Computed values

PET-OMat-S+D3(BJ) (machine-learned potential) run on La2Al2SeS3 in Cm finished: average volume per atom = 22.3 Å³ per atom
hybrid DFT (HSE06) run on BaSrIn2N2 in Imma finished: average volume per atom = 22.4 Å³ per atom
PET-OMat-S (machine-learned potential) run on In2GaAsSb2 in P-4m2 finished: average volume per atom = 32.0 Å³ per atom
GFN1-xTB (tight binding) run on Ga4AlP4As in Imm2, -1.6% biaxial strain in the (010) plane finished: average volume per atom = 22.0 Å³ per atom
r2SCAN+D3(BJ) run on TiW3S5Te3 in P3m1 finished: average volume per atom = 20.7 Å³ per atom
DFT (r2SCAN) run on CaAlNi4 in F-43m finished: average volume per atom = 13.4 Å³ per atom
EAM (force field) run on Ta5Mo in P2/m finished: average volume per atom = 17.5 Å³ per atom
DFT-PBEsol run on Mg2RhAl3 in R-3m finished: average volume per atom = 16.6 Å³ per atom